Calculated properties

Calculations on Mn randomly substituted for Ru in Ru [P6$_3$/mmc] (concentration of 12.0 per 100 lattice sites, magnetic moments initialized parallel) with r2SCAN on PBEsol geometries (remark: this functional tends to overestimate metals' moments) yield a g(E$_F$), electronic density of states per atom at the Fermi level of 0.81 states/(eV atom).
Calculations on a substitutional barium atom in diamond cubic Si (q = +1, S = 1/2, Ba relaxed off-site, no electron-phonon scattering, defect density 1e20 cm⁻³) with r2SCAN + T-matrix and Boltzmann transport (remark: this method missed its lab check on dopants that give free carriers; leaves out scattering by the defect's spin or reorientation; rough, as an atom is too loosely held to be harmonic) yield an average defect scattering rate of 1 THz phonons from mass contrast alone of 0.49 ns⁻¹, an average defect scattering rate of 1.5 THz phonons from mass contrast alone of 3.6 ns⁻¹, an average defect scattering rate of 2 THz phonons from mass contrast alone of 23 ns⁻¹, an average defect scattering rate of 3 THz phonons from mass contrast alone of 320 ns⁻¹, an average defect scattering rate of 4 THz phonons from mass contrast alone of 86 ns⁻¹ and an average defect scattering rate of 6 THz phonons from mass contrast alone of 65 ns⁻¹.